{"formula": "cubic zinc sulfide", "xc": "full matrix elements in PBEsol, on HSE06's bands", "hole mobility from full matrix elements [cm²/(V s)]": 48}
{"formula": "CsMgH₃", "sg": "No. 166", "case": "carriers: holes", "xc": "full matrix elements in PBEsol, on HSE06's bands", "hole mobility from full matrix elements [cm²/(V s)]": 25}
{"formula": "LuHSe", "sg": "No. 194", "case": "carriers: holes", "xc": "full matrix elements in PBEsol, on HSE06's bands", "hole mobility from full matrix elements [cm²/(V s)]": 250}
{"formula": "Mg₂RuH₆", "sg": "No. 225", "xc": "full matrix elements in PBEsol, on HSE06's bands", "hole mobility from full matrix elements [cm²/(V s)]": 0}
{"formula": "Ga2SeS", "sg": "P63mc", "case": "carriers: holes", "xc": "full matrix elements in PBEsol, on HSE06's bands", "hole mobility from full matrix elements [cm²/(V s)]": 81}
{"formula": "Ba₂AuBi", "sg": "No. 225", "case": "carriers: holes", "xc": "full matrix elements in PBEsol, on HSE06's bands", "hole mobility from full matrix elements [cm²/(V s)]": 330}
{"formula": "2H-lead iodide", "xc": "full matrix elements in PBEsol, on HSE06's bands", "hole mobility from full matrix elements [cm²/(V s)]": 23}
{"formula": "CsCl-type potassium hydride", "case": "carriers: holes", "xc": "full matrix elements in PBEsol, on HSE06's bands", "hole mobility from full matrix elements [cm²/(V s)]": 220}
{"formula": "Li₂Ga₂TeSe₃", "sg": "No. 5", "xc": "full matrix elements in PBEsol, on HSE06's bands", "hole mobility from full matrix elements [cm²/(V s)]": 74}
{"formula": "K₂HgO₂", "sg": "No. 139", "case": "carriers: holes", "xc": "full matrix elements in PBEsol, on HSE06's bands", "hole mobility from full matrix elements [cm²/(V s)]": 2}
{"formula": "LiRaH₃", "sg": "No. 221", "case": "carriers: holes", "xc": "full matrix elements in PBEsol, on HSE06's bands", "hole mobility from full matrix elements [cm²/(V s)]": 390}
{"formula": "aluminum arsenide", "case": "carriers: holes", "xc": "full matrix elements in PBEsol, on HSE06's bands", "hole mobility from full matrix elements [cm²/(V s)]": 210}